DFT results

When a neutral manganese-site vacancy (V_Mn) in MnUBa₂O₆ (Fm-3m) (40-atom simulation cell) is calculated with PBEsol+U+SOC (remark: doubtful: the moment doesn't fit the electron count, so bands are partly filled on this k-mesh), the total spin magnetic moment of the cell is 11.93 μB, the maximum local spin moment is 3.244 μB and the magnitude of the largest atomic orbital magnetic moment is 1.490 μB.